Crystal & Case & Theory & Remark & Result \\
\hline
Al$_2$O$_3$-covered, cation-terminated In$_{0.5}$Ga$_{0.5}$As(001) & mean line of the regular As atoms inside the In0.5Ga0.5As in a stack & PBEsol ΔSCF on HSE06 geometries & one small model of the interface; the alloy is an ordered stand-in & As 3d binding energy relative to gas-phase AsH$_3$ (solid referenced to the In$_{0.5}$Ga$_{0.5}$As valence band maximum, gas to the vacuum level) -8.00 eV \\
In$_{0.5}$Al$_{0.5}$As grown pseudomorphically on In$_{0.5}$Ga$_{0.5}$As(001) & mean line of the regular As atoms inside the In0.5Ga0.5As in a stack & HSE06 ΔSCF & one small model of the interface; the alloy is an ordered stand-in & As 3d binding energy relative to gas-phase AsH$_3$ (solid referenced to the In$_{0.5}$Ga$_{0.5}$As valence band maximum, gas to the vacuum level) -8.49 eV \\
HfO$_2$ on (110) GaAs & mean line of the regular As atoms inside the GaAs in a stack & r2SCAN ΔSCF on HSE06 geometries & one small model of the interface & As 3d binding energy relative to gas-phase AsH$_3$ (solid referenced to the GaAs valence band maximum, gas to the vacuum level) -8.25 eV \\
Ga-terminated GaAs(001) capped with Al$_2$O$_3$ & mean line of the regular As atoms inside the GaAs in a stack & HSE06 ΔSCF & one small model of the interface & As 3d binding energy relative to gas-phase AsH$_3$ (solid referenced to the GaAs valence band maximum, gas to the vacuum level) -8.36 eV \\
pseudomorphic Al0.25Ga0.75As on GaAs(001) & mean line of the regular As atoms inside the GaAs in a stack & HSE06 ΔSCF & one small model of the interface; the alloy is an ordered stand-in & As 3d binding energy relative to gas-phase AsH$_3$ (solid referenced to the GaAs valence band maximum, gas to the vacuum level) -8.40 eV \\